First-principles data

Formula, System, Theory, Remark, "Eth (thermochemical, 0 K) [eV]"
O⁻ production by DEA to gas-phase CH2CHO with C2H3 as the neutral fragment, parent molecule: vinoxy radical, ωB97M-V//ωB97X-D3(BJ), not checked against measurements, 4.04
gas-phase dissociative electron attachment e⁻ + SiH2(SMe2) → SiH(SMe2)⁻ + H, -, B2GP-PLYP-D3(BJ)//ωB97X-D3(BJ), not checked against measurements, 2.71
gas-phase dissociative electron attachment e⁻ + SbHMe → SbH⁻ + CH3, -, CCSD(T)//ωB97X-D3(BJ), not checked against measurements, 0.92
reaction ClNO2(g) + e⁻ → NO2⁺(g) + Cl⁻(g) + e⁻, -, B2GP-PLYP-D3(BJ)//ωB97X-D3(BJ), not checked against measurements, 7.33
electron-attachment-induced CO loss from gas-phase MoBr2(CO) giving MoBr2⁻, -, CCSD(T)//ωB97X-D3(BJ), not checked against measurements, -1.65
gas-phase dissociative ionization e⁻ + AlHEt2 → AlEt2 + H⁺ + 2 e⁻, -, r²SCAN-D4//ωB97X-D3(BJ), not checked against measurements, 17.03
gas-phase ion-pair formation e⁻ + SnCl3(NHMe) → SnCl2(NHMe)⁺ + Cl⁻ + e⁻, -, B2GP-PLYP-D3(BJ)//ωB97X-D3(BJ), not checked against measurements, 7.81
the gas-phase dissociative ionization e⁻ + RhCp(CO)(N2) → RhCp(N2) + CO⁺ + 2 e⁻, -, B2GP-PLYP-D3(BJ)//ωB97X-D3(BJ), not checked against measurements; a ground state's spin is unsure, 16.61
gas-phase electron-impact dissociative ionization MoF + e⁻ → Mo⁺ + F + 2e⁻, -, B2GP-PLYP-D3(BJ)//ωB97X-D3(BJ), not checked against measurements, 11.81
gas-phase electron-impact dissociative ionization SnF(OH) + e⁻ → OH⁺ + SnF + 2e⁻, -, PBE0-D3(BJ)//ωB97X-D3(BJ), not checked against measurements, 16.96
dissociative electron capture by gaseous FeOBr to give FeBr⁻ and atomic oxygen, -, CCSD(T)//ωB97X-D3(BJ), not checked against measurements; some of this molecule's thresholds have a large triples correction, 3.13
gas-phase dissociative electron attachment e⁻ + Mo(O)EtCl → MoEtCl⁻ (rearranged) + O, -, PBE0-D3(BJ)//ωB97X-D3(BJ), not checked against measurements; a ground state's spin is unsure, 4.94
the gas-phase ion-pair formation e⁻ + Mo(NtBu)2(NMe2) → Mo(NtBu)2⁺ + NMe2⁻ + e⁻, -, ωB97M-V//ωB97X-D3(BJ), not checked against measurements, 9.40
the gas-phase dissociative electron attachment e⁻ + AlCl2(OSiMe3) → AlCl(OSiMe3)⁻ + Cl, -, B2GP-PLYP-D3(BJ)//ωB97X-D3(BJ), not checked against measurements, 3.01
gas-phase ion-pair formation e⁻ + Si(CH2tBu)F3 → SiF3⁻ + CH2tBu⁺ (rearranged) + e⁻, -, PBE0-D3(BJ)//ωB97X-D3(BJ), not checked against measurements, 8.20
reaction RhH(CO)(g) + e⁻ → RhH⁻(g) + CO⁺(g) + e⁻, -, r²SCAN-D4//ωB97X-D3(BJ), not checked against measurements, 15.31
the gas-phase dissociative ionization e⁻ + PCl5 → PCl4 + Cl⁺ + 2 e⁻, -, CCSD(T)//ωB97X-D3(BJ), not checked against measurements, 15.28
"dissociative electron ionisation of an isolated CH2FO molecule into CH2F⁺, atomic oxygen and 2 outgoing electrons", parent molecule: fluoromethoxy radical, PBE0-D3(BJ)//ωB97X-D3(BJ), not checked against measurements, 13.57
gas-phase dissociative ionization e⁻ + CMe4 → CH2tBu⁺ (rearranged) + H + 2 e⁻, parent molecule: neopentane, PBE0-D3(BJ)//ωB97X-D3(BJ), -, 10.61
O⁻ production by DEA to gas-phase OCH2CF3 with CF3CH2 as the neutral fragment, "parent molecule: 2,2,2-trifluoroethoxyl radical", PBE0-D3(BJ)//ωB97X-D3(BJ), not checked against measurements, 2.55
gas-phase dissociative ionization e⁻ + PMe2(NEt2) → PMe2⁺ + NEt2 + 2 e⁻, -, r²SCAN-D4//ωB97X-D3(BJ), not checked against measurements, 10.60
gas-phase dissociative electron attachment e⁻ + SnH3Et → SnH2Et⁻ + H, -, r²SCAN-D4//ωB97X-D3(BJ), not checked against measurements, 1.39
gas-phase electron-impact dissociative ionization e + Fe(CO)4(NH3) → Fe(CO)3(NH3)⁺ + CO + 2e, -, r²SCAN-D4//ωB97X-D3(BJ), not checked against measurements; the double hybrid and the other functionals disagree; a ground state's spin is unsure, 8.64
"dissociative electron ionisation of an isolated YS molecule (products: Y, S⁺, 2 e⁻)", -, CCSD(T)//ωB97X-D3(BJ), not checked against measurements; an atom's spin-orbit lowering may be too small, 15.50
gas-phase dissociative ionization e⁻ + AlH(NEtMe) → AlH⁺ + NEtMe + 2 e⁻, -, PBE0-D3(BJ)//ωB97X-D3(BJ), not checked against measurements, 10.62
dissociative ionization of gaseous CoCl2(NH3) into CoCl(NH3) + Cl⁺ + 2 e⁻ by electron impact, -, CCSD(T)//ωB97X-D3(BJ), not checked against measurements, 16.56
dissociative electron capture by gaseous SbOBr to give SbO⁻ and atomic bromine, -, ωB97M-V//ωB97X-D3(BJ), not checked against measurements, 1.23
gas-phase ion-pair formation e⁻ + AlH(vinyl) → Al(vinyl)⁺ + H⁻ + e⁻, -, B2GP-PLYP-D3(BJ)//ωB97X-D3(BJ), not checked against measurements, 9.16
dissociative ionization of gaseous LuH3 into LuH2 + H⁺ + 2 e⁻ by electron impact, -, B2GP-PLYP-D3(BJ)//ωB97X-D3(BJ), not checked against measurements, 16.52
dissociative electron capture by gaseous MoOI2 to give MoI2⁻ and atomic oxygen, -, r²SCAN-D4//ωB97X-D3(BJ), not checked against measurements, 3.90
the gas-phase ion-pair formation e⁻ + GeH2(GeH3) → GeH(GeH3)⁺ + H⁻ + e⁻, -, PBE0-D3(BJ)//ωB97X-D3(BJ), not checked against measurements, 10.03
dissociative electron capture by gaseous BF(OH)2 to give B(OH)2⁻ and atomic fluorine, -, r²SCAN-D4//ωB97X-D3(BJ), not checked against measurements, 6.77